Simulation summary

Task: estimate the DFT (PBEsol) result for MgCdZn2O4 (P3m1) (-1% biaxial strain in the (11-20) plane).
Answer: strain normal to the (11-20) plane 1.226 %

Q: What does DFT (PBE) give for B5NP2As2 (R3m)?
A: The energy of formation is -0.06 eV/atom.